With r2SCAN meta-GGA, we obtain for BaO [P63/mmc] a ΔE_f of -2.75 eV per atom. In experiments on BaO (Fm-3m), the formation enthalpy is -553.5 kJ/mol. Calculations on Rh₂TiTe₄ [No. 12] with r²SCAN+rVV10 yield a ΔE_f of -0.58 eV per atom. Calculations on YHO [No. 62] with r²SCAN+D4 yield a ΔE_f of -2.54 eV per atom. With r²SCAN+U, we obtain for Ba₂CaCrO₆ [No. 225] a ΔE_f of -2.63 eV per atom. Calculations on Cu₅TeCl₃ [No. 160] with r²SCAN+rVV10 yield a ΔE_f of -0.24 eV per atom. With GGA-PBE, we obtain for AcPt₃Al₂ [No. 191] a ΔE_f of -1.07 eV per atom. With r²SCAN+rVV10, we obtain for BiSb3Se6 [Pmn21] a ΔE_f of -0.32 eV per atom. With r2SCAN meta-GGA, we obtain for BaAl₂Sn₂ [No. 139] a ΔE_f of -0.34 eV per atom.